Computed values

rutile-type TiO2, epitaxial (100) film with 25% of the strain needed to match IrO2, P42/mnm symmetry by r²SCAN+rVV10 (remark: not checked against measurements; its symmetry isn't settled) => total-energy difference (strained minus stress-free cell) 12.2 meV per formula unit, average in-plane stress (tensile positive) 3.4 GPa, strain applied to the film plane via the basal-plane lattice parameter (tension positive) -0.60 %, in-plane strain ε_c imposed through lattice constant c (tensile > 0) 1.78 %
rutile-type TiO2, (100) film clamped to the lattice of RhO2, space group Pnn2 by LDA (remark: not checked against measurements) => total-energy difference (strained minus stress-free cell) 77.6 meV per formula unit, average in-plane stress (tensile positive) 5.8 GPa, strain applied to the film plane via the basal-plane lattice parameter (tension positive) -2.71 %, in-plane strain ε_c imposed through lattice constant c (tensile > 0) 4.85 %
TiO2:Al,F (rutile, 1 Al_Ti + 1 F_O in 8 f.u.), most energetically favorable configuration examined, (110) film with 0% biaxial misfit strain, symmetry Cm by LDA (remark: not checked against measurements) => total-energy difference (strained minus stress-free cell) 0.0 meV per formula unit, average in-plane stress (tensile positive) 0.0 GPa
anatase TiO2, (001) film clamped to the lattice of LaNiO3, space group I41/amd by r²SCAN+rVV10 (remark: not checked against measurements) => total-energy difference (strained minus stress-free cell) 4.4 meV per formula unit, average in-plane stress (tensile positive) 2.6 GPa, epitaxial strain (biaxial, positive if tensile) 0.82 %